First-principles data

Calculations on monoclinic AcBr5Cs2 in P21/m, no. 11 with HSE06 yield a computed band-gap energy of 5.5 eV.